At the harmonic transition-state theory on RPBE//rev-vdW-DF2 level, HCHO* → HCO* + H* on Ru(0001) precovered with 5.9 C₂H₅/nm² (1.02 nm² cell) (remark: the layer rearranges into a higher form than its reference, and a lower one may exist; an adsorbed state may be short-lived) shows a log10 of the backward rate constant in site⁻¹ s⁻¹ at 300 °C and unit coverages of 8.1.